At the r²SCAN+rVV10 with HSE06 band edges level, Pb (001) on ZnTiO$_3$ (10−14) shows an n-SBH of 0.894 eV. At the r²SCAN+rVV10 with HSE06 band edges level, RbTbSe$_2$ (0001)/WSe$_2$ (0001) (remark: 4f levels left out) shows a VBO (RbTbSe$_2$ relative to WSe$_2$) of 1.09 eV and a CBO (RbTbSe$_2$ relative to WSe$_2$) of 2.21 eV. According to r²SCAN+rVV10, Pna21 ZnSiN2(010) on P21/c La2Si2O7(011) has a separation work of 1.39 J/m2, a shortest nearest-neighbor distance across the interface of 1.76 Å and an interface dipole of 3.20 eV. According to HSE06 + SOC, the junction between CdSe$_{0.25}$Te$_{0.75}$ and Hg$_{0.4375}$Cd$_{0.5}$Mg$_{0.0625}$Te on CdTe(001) has a CBO (Hg$_{0.4375}$Cd$_{0.5}$Mg$_{0.0625}$Te relative to CdSe$_{0.25}$Te$_{0.75}$) of -0.259 eV, a VBO (CdSe$_{0.25}$Te$_{0.75}$ relative to Hg$_{0.4375}$Cd$_{0.5}$Mg$_{0.0625}$Te) of -0.229 eV, a theoretical band gap E$_g$ of CdSe$_{0.25}$Te$_{0.75}$ of 1.09 eV and a theoretical band gap E$_g$ of Hg$_{0.4375}$Cd$_{0.5}$Mg$_{0.0625}$Te of 0.599 eV.